Simulation summary

At the r2SCAN with semicore states level, the 96 O atoms in amorphous InGaZnO4 (cooled at 3 K/ps) (defect-free, quenched sample 7) (remark: such values missed their lab check; a learned potential made the glass) shows a mean size of the quadrupole coupling C_Q of ¹⁷O (over all) of 3.66 MHz, a mean size of the quadrupole coupling C_Q of ¹⁷O (over the 47 bonded to 3 metals) of 4.83 MHz and a mean size of the quadrupole coupling C_Q of ¹⁷O (over the 47 bonded to 4 metals) of 2.53 MHz.